Simulation summary

## trigonal ordered In₀.₅Sc₀.₅N in P3m1, No. 156
SCAN results
volume: 14.8 Å^3/atom

## orthorhombic Al₂NbO₈Ta in Pnc2, No. 30
r2SCAN results
a: 4.760 Å
lattice constant b: 4.477 Å
c lattice constant: 11.29 Å
ρ: 6.290 g/cm3
avg. NN distance r_NN: 1.885 Å
minimum distance from Al to its nearest neighbors: 1.874 Å

## trigonal La₂O₂Se in P3̄m1, No. 164, +2% uniaxial strain along [0001]
PBEsol results
avg. transverse strain ε_T: -0.550 %

## monoclinic NbO₅Ta in P2₁/m, No. 11
PBEsol results
theoretical direct band gap: 2.766 eV